According to MACE-MPA-0 (machine-learned potential), Co5GaC2 [Immm] (remark: not the ground state) has a Debye temperature from elastic wave velocities of 496.1 K.